Simulation summary

| Compound | System | Theory | Remark | ⁶⁷Zn C_Q [MHz] |
|---|---|---|---|---|
| low-density amorphous InGaZnO4 (4.75 g/cm³) | Zn atom (bonded to 4 O at 1.87 to 2.10 Å), undefected host, quenched structure no. 3 | HSE06 on r2SCAN geometries | such values missed their lab check; a learned potential made the glass | -33.6 |